Computed values

HSE12s predicts that the (11-20) surface of MnFe2Ni (P3m1) (4.9 Å film) has a work function φ of 3.73 eV.
DFT (PBEsol) gives the Sc2S2Te (0 1 0) surface (Immm) (10.1 Å slab) a surface formation energy of 0.41 J/m^2.
r2SCAN+SOC gives neutral Ga on the Sn site (4-fold site) in Sr2Cu4GaSn3 (P-4m2) (supercell size: 30 atoms, reference: pure elements) (remark: doubtful) a defect formation enthalpy ΔH_f of 0.06 eV.
DFT (PBEsol) predicts that ordered Co2Si0.25Ge0.75 (Pm) has an average DOS within approximately ±0.4 eV of the Fermi level of 1.097 states/eV per atom, a spin polarisation near the Fermi level of -11.09 %, a largest on-site spin moment of 0.475 μB and a formation energy referenced to the Pnma phases of Co2Si and Co2Ge of 4.924 meV atom⁻¹.
DFT (PBEsol) predicts that the Mo2CrRuN4 (11-20) surface (P3m1) (5.6 Å slab) has a work function φ of 4.47 eV.
HISS predicts that the V2CS (11-20) surface (R-3m) (7.6 Å slab) (remark: doubtful: this k-mesh is coarse for a metal) has a work function φ of 4.26 eV.
HSE06 hybrid DFT predicts that the Sc3InGaN5 (0 1 0) surface (Imm2) (6.8 Å slab) has an E_vac − E_VBM of 4.50 eV.
PET-OMat-S (machine-learned potential) predicts that S substituting for Br in Rb2SeBr4 (I4/mmm) (1 in 16) has a substitution energy E_sub of 1.26 eV.
DFT-LDA gives a two-dimensional crystal of LiO2Cl (P4_2/ncm) (2-layer-thick film) an EA of 2.34 eV.
MACE-MPA-0 (machine-learned potential) gives a neutral Te vacancy in CdHg2SeTe2 (I-4m2) (30-atom cell, from the pure elements) a defect formation enthalpy ΔH_f of 1.72 eV.
PBEsol+DMFT predicts that CsLiMnTe2 (I-4m2) (remark: not the ground state) has a largest lasting magnetic moment of any d shell in the paramagnetic regime of 4.809 μB and a max. d-shell μ_inst of 4.829 μB.
HSE06 hybrid DFT gives the neutral Al vacancy in Ti5Al2C2N (R-3m) (supercell size: 40 atoms, reference: pure elements) (remark: doubtful: it includes the strain energy of another functional's geometry) a defect formation enthalpy ΔH_f of 3.31 eV.